Computed values

Compound & Case & Functional & Remark & Result \\
\hline
the aqueous equilibrium [Zn(H2O)6]²⁺ + HO2⁻ ⇌ [Zn(HO2)(H2O)5]⁺ + H2O & ligand, in any protonation state: peroxide & PBE0-D3(BJ)/SMD//B3LYP-D4 with no outer waters & the same calculation in ωB97M-V/SMD missed its lab check; the method's mean absolute error on like measurements is 8.8 log units & log10 of the association constant at 25 °C 9.9 \\
[Fe(H2O)6]³⁺ + C2H2N3⁻ ⇌ [Fe(C2H3N3)(OH)(H2O)4]²⁺ + H2O in water & ligand, in any protonation state: 1,2,3-triazole & ωB97M-V/SMD//B3LYP-D4 with no outer waters & this method missed its lab check; the method's mean absolute error on like measurements is 8.1 log units & log10 of the association constant at 25 °C 21.6; ΔG° of reaction at 25 °C -123.2 kJ/mol \\
reaction [Co(NH3)5(H2O)]³⁺ + NH3 ⇌ [Co(NH3)6]³⁺ + H2O in aqueous solution & - & LC-ωPBE-D3(BJ)/SMD//B3LYP-D4 with no outer waters & the same calculation in ωB97M-V/SMD missed its lab check; the method's mean absolute error on like measurements is 8.8 log units & log10 of the association constant at 25 °C 9.4 \\
[Cu(H2O)6]²⁺ + C3H6NO2⁻ = [Cu(C3H6NO2)(H2O)4]⁺ + 2 H2O (aqueous) & ligand, in any protonation state: L-alaninate & PBE0-D3(BJ)/SMD//B3LYP-D4 with no outer waters & the same calculation in ωB97M-V/SMD missed its lab check; the method's mean absolute error on like measurements is 8.8 log units & log10 of the association constant at 25 °C 20.2 \\
aqueous-phase reaction [Zn(H2O)6]²⁺ + C2H8N2 → [Zn(C2H8N2)(H2O)4]²⁺ + 2 H2O & ligand, in any protonation state: ethylenediamine & PBE0-D3(BJ)/SMD//B3LYP-D4 with 12 explicit outer waters & the same calculation in ωB97M-V/SMD missed its lab check; the method's mean absolute error on like measurements is 2.2 log units; a structure keeps a stray imaginary mode & log10 of the association constant at 25 °C 11.4 \\
the aqueous equilibrium [Cr(H2O)6]³⁺ + C3H4N2 ⇌ [Cr(C3H4N2)(H2O)5]³⁺ + H2O & ligand, in any protonation state: imidazole & ωB97M-V/C-PCM//B3LYP-D4 with no outer waters & the same calculation in ωB97M-V/SMD missed its lab check & log10 of the association constant at 25 °C 10.2 \\
ligand substitution [Ru(H2O)6]³⁺ + C3H6NO3⁻ → [Ru(C3H6NO3)(H2O)4]²⁺ + 2 H2O in water & ligand, in any protonation state: L-serinate & PBE0-D3(BJ)/SMD//B3LYP-D4 with 12 explicit outer waters & the same calculation in ωB97M-V/SMD missed its lab check; the method's mean absolute error on like measurements is 2.2 log units & log10 of the association constant at 25 °C 14.7 \\
[Cd(H2O)7]²⁺ + C3H3N2⁻ = [Cd(C3H3N2)(H2O)5]⁺ + 2 H2O (aqueous) & ligand, in any protonation state: pyrazole & LC-ωPBE-D3(BJ)/SMD//B3LYP-D4 with no outer waters & the same calculation in ωB97M-V/SMD missed its lab check; the method's mean absolute error on like measurements is 8.8 log units & log10 of the association constant at 25 °C 15.1 \\
the aqueous equilibrium [Fe(CN)(H2O)5]⁺ + CN⁻ ⇌ [Fe(CN)2(H2O)4] + H2O & ligand, in any protonation state: cyanide & ωB97M-V/SMD//B3LYP-D4 with no outer waters & this method missed its lab check; the method's mean absolute error on like measurements is 8.1 log units & log10 of the association constant at 25 °C 7.1; ΔG° of reaction at 25 °C -40.3 kJ/mol \\
ligand substitution [Ga(H2O)6]³⁺ + C2H4NO2⁻ → [Ga(C2H4NO2)(H2O)4]²⁺ + 2 H2O in water & ligand, in any protonation state: glycinate & ωB97M-V/C-PCM//B3LYP-D4 with no outer waters & the same calculation in ωB97M-V/SMD missed its lab check & log10 of the association constant at 25 °C 30.2 \\
the aqueous equilibrium [Ag(H2O)5]⁺ + CN⁻ ⇌ [Ag(CN)(H2O)2] + 3 H2O & ligand, in any protonation state: cyanide & LC-ωPBE-D3(BJ)/SMD//B3LYP-D4 with no outer waters & the same calculation in ωB97M-V/SMD missed its lab check; the method's mean absolute error on like measurements is 8.8 log units; a structure keeps a stray imaginary mode & log10 of the association constant at 25 °C 20.7 \\
complexation equilibrium [Co(H2O)6]²⁺ + C2H3N4⁻ ⇌ [Co(C2H3N4)(H2O)5]⁺ + H2O in water & ligand, in any protonation state: 3-amino-1,2,4-triazole & PBE0-D3(BJ)/SMD//B3LYP-D4 with 12 explicit outer waters & the same calculation in ωB97M-V/SMD missed its lab check; the method's mean absolute error on like measurements is 2.2 log units & log10 of the association constant at 25 °C 8.2 \\
[Hg(H2O)6]²⁺ + C3H4N2 ⇌ [Hg(C3H4N2)(H2O)5]²⁺ + H2O in water & ligand, in any protonation state: imidazole & ωB97M-V/SMD//B3LYP-D4 with 12 explicit outer waters & this method missed its lab check; the method's mean absolute error on like measurements is 1.8 log units & log10 of the association constant at 25 °C 7.3; ΔG° of reaction at 25 °C -41.6 kJ/mol \\
[Co(H2O)6]²⁺ + NH2OH ⇌ [Co(NH2OH)(H2O)5]²⁺ + H2O in water & ligand, in any protonation state: hydroxylamine & ωB97M-V/C-PCM//B3LYP-D4 with no outer waters & the same calculation in ωB97M-V/SMD missed its lab check & log10 of the association constant at 25 °C 1.0 \\
ligand substitution [La(H2O)9]³⁺ + NO3⁻ → [La(NO3)(H2O)7]²⁺ + 2 H2O in water & ligand, in any protonation state: nitrate & ωB97M-V/SMD//B3LYP-D4 with no outer waters & this method missed its lab check; the method's mean absolute error on like measurements is 8.1 log units & log10 of the association constant at 25 °C 0.7; ΔG° of reaction at 25 °C -4.2 kJ/mol \\
the aqueous equilibrium [Pd(NH3)3(H2O)]²⁺ + NH3 ⇌ [Pd(NH3)4]²⁺ + H2O & - & r2SCAN-D4/SMD//B3LYP-D4 with 12 explicit outer waters & the same calculation in ωB97M-V/SMD missed its lab check; the method's mean absolute error on like measurements is 1.9 log units; a structure keeps a stray imaginary mode & log10 of the association constant at 25 °C 5.4 \\